Calculations on aniline adsorbed on Si(100)-(2×1):H with one H per dimer atom (1.18 nm² supercell, gas pressure 10 Pa) with transition-state theory on ωB97M-V//r2SCAN+rVV10 (remark: not checked against measurements) yield a log₁₀ of the equilibrium fractional surface coverage of the undissociated molecule at 250 °C, reactions excluded of -8.4.
Calculations on SnCl2⁺ formation from gas-phase SnCl3 (e⁻ + SnCl3 → SnCl2⁺ + Cl + 2e⁻) with CCSD(T)//ωB97X-D3(BJ) (remark: not checked against measurements) yield a thermochemical threshold at 0 K of 11.77 eV.
Calculations on the perfect screw dislocation in ZnSe in F-43m (Burgers vector 1/2⟨110⟩, line along ⟨110⟩, core structure: shuffle set, in the middle of a six-membered ring, dipole array with cores 20 Å apart) with DFT (r2SCAN) (remark: the same calculation in HSE06 missed its lab check) yield a highest occupied electronic state referenced to the bulk valence band edge (bulk E_g = 1.88 eV) of 0.13 eV and a lowest unoccupied level relative to the bulk VBM (bulk band gap 1.88 eV) of 1.72 eV.
Calculations on the (N_O + Cu_Zn) complex in wurtzite ZnO (charge 0, spin 1, about C1 symmetry, nucleus: O with 4 Zn at 1.98 to 1.99 Å, 3.75 Å from the atom with the most spin) with hybrid DFT (HSE06) yield a principal component of A(¹⁷O) with the smallest absolute value of -1.14 MHz, an intermediate-magnitude principal value of the ¹⁷O hyperfine tensor of -1.18 MHz, a ¹⁷O HFC principal value A_ii (greatest in magnitude) of -9.57 MHz and a core-polarization contribution to the ¹⁷O isotropic hyperfine coupling constant of 2.25 MHz.
With transition-state theory on r2SCAN+rVV10, we obtain for the reaction Hf(NMe2)4 → C8H23HfN4* + H* (by C-H scission; Hf(NMe2)4 = tetrakis(dimethylamido)hafnium) at a full inhibitor layer of iodoethane (bound by EtI → C2H5* + I*; 2.7 per nm²) on bare Cu(111) (1.48 nm² cell, gas at 10 Pa) (remark: not checked against measurements; a product has no bond to the surface, and might desorb; the inhibitors move aside, over an unknown barrier; with estimated vibrations) a log10 of the reverse rate constant in s⁻¹ at 250 °C of 12.2.
Calculations on Pd7Ga3 in C2/m (structure optimized with r2SCAN, axes chosen so that a > c > b) with HSE06 + Boltzmann transport with a constant mean free path (remark: not checked against measurements) yield an orbital contribution to the transverse MR ratio (3-axis avg., B·λ = 100 T·nm) of 2.2 %, an orbital contribution to the transverse MR ratio (3-axis avg., B·λ = 1000 T·nm) of 52 %, a relative resistivity change from orbital motion in a longitudinal magnetic field, averaged over three axes at Bℓ = 100 T nm of 1.2 % and a relative resistivity change from orbital motion in a longitudinal magnetic field, averaged over three axes at Bℓ = 1000 T nm of 27 %.
With r2SCAN on r2SCAN+rVV10 geometries, we obtain for an N atom (in C4H12NSi; bonded to 2 C and Si; accepting an H bond from O) of reacted SiH2(NEt2)2 (split into C4H12NSi (on O) and C4H10N (on Si)) on dried amorphous SiO2, with strained, exposed Si and 1.4 free OH per nm² (coverage 0.69 per nm²) (remark: one small patch, and a learned potential made the glass; the surface is metastable, as it has a lower form; other products may be lower) a net Bader charge of the nitrogen atom in the ground state of -1.53 e, a Bader charge of N with the core hole (hole charge included) of -1.32 e and a Bader electrons gained by the adsorbate upon core-hole creation (overestimates the charge transfer) of 0.13.
With r2SCAN+rVV10, we obtain for bis(ethylcyclopentadienyl)ruthenium adsorbed on a full inhibitor layer of bis(dimethylamino)dimethylsilane (bound by SiMe2(NMe2)2 → SiC6H17N2* + ½ H2; 1.9 per nm²) on clean Ru(0001) surface (1.57 nm² supercell) (remark: not checked against measurements) an adsorption energy for molecular (undissociated) adsorption, negative if favorable of -0.79 eV.
Calculations on the reaction [Cu(H2O)4]⁺ + CN⁻ ⇌ [Cu(CN)(H2O)3] + H2O in water (ligand, in any protonation state: cyanide) with ωB97M-V/C-PCM//B3LYP-D4 with no outer waters (remark: the same calculation in ωB97M-V/SMD missed its lab check) yield a binding constant expressed as log10 K at 25 °C of 16.8.
Calculations on the Si(OH)3-H + HO2⁻ reaction (Si–H oxidation in water) (stepwise oxidation mechanism, 3 additional explicit waters, etchant concentration 1 mol/L) with B3LYP-D4/C-PCM (remark: this method missed its lab check) yield a free-energy increase ΔG at 25 °C between the two states identified by ωB97M-V as setting the barrier of 62.3 kJ/mol.
Calculations on a Ga atom (neighbours O at 1.91, 1.92, 1.95, 2.02 and 2.06 Å; nearest metal Ga at 2.96 Å; 5.12 Å from the defect) at an O vacancy (charge +1; the missing O was bonded to 4 Ga; nearest metals Ga at 1.9 Å, Ga at 2.2 Å, Ga at 2.3 Å, Ga at 2.4 Å and Ga at 3.5 Å) in amorphous oxide of In and Ga in the atomic ratio 1:5 with LAK on r2SCAN geometries (remark: a learned potential made the glass; it may ionize in a larger cell; this form is never the stable one in HSE06) yield a l = 0 component of the spin population in the atom's PAW augmentation sphere of 0.006 electrons, a p spin population ρ_p inside the atom's PAW sphere of 0.003 electrons and a net spin of d character in the atom's projector augmented-wave sphere of 0.001 electrons.
Calculations on SiH3OC(CH3)(CHC(CH3)(O)) on Mo(321) with rev-vdW-DF2 (remark: a lower, chelated state may have been missed; some starts fell apart, so it may be short-lived) yield a ΔZPE of adsorption of -0.1 eV, a Bader charge on the adsorbate (net) of -1.36 e, a Δφ on adsorption at 1.11 nm² per adsorbate of -0.12 eV and a wavenumber of the stiffest harmonic adsorbate mode of 3061 cm^-1.
Calculations on a CuInP2S6 single layer adopting the CuInP2S6-type lattice (relaxed from a polar start, dipole pointing up) with DFT-PBEsol (remark: not checked against measurements; another form is lower than the polar one) yield a vacuum-aligned VBM (upper-side vacuum) of -5.818 eV and a conduction band edge E_c relative to the vacuum level on the upper side of -4.098 eV.
With HISS, we obtain for a near-interface Ga dangling bond with three N back-bonds at SiO2 on both polar faces of Al0.25Ga0.75N (0.6 Å into the Al0.25Ga0.75N from interface 1, the metal face, (0001), of Al0.25Ga0.75N against SiO2, total charge 0, reaction: Ga• + HF → Ga-F + H) (remark: one path at one site in one model; the released atom ends up bonded, not free; an end point may not be fully relaxed; the path dips below its end; not checked against measurements) a FS energy referenced to the separated reactants, neutral dangling bond and gas-phase HF of -1.66 eV.
With r2SCAN+rVV10, we obtain for the planar-constrained layered hexagonal phase of Al0.67Sc0.33N with 2.08% of the cations replaced by Be and 2.08% of the anions by O (stress-free, Al31Sc16BeN47O SQS supercell, one configuration) (remark: not checked against measurements) an energy relative to the wurtzite phase of 82.1 meV per formula unit.
Calculations on NiSi in Pnma (MnP prototype, b < a < c setting, pure shear stress on (101) along [010], other strains free to relax) with DFT-PBEsol (remark: not checked against measurements; not well converged with the k-mesh, so an early peak may not be real; the crystal gives way abruptly) yield an engineering shear strain at peak shear stress of 11.4 %.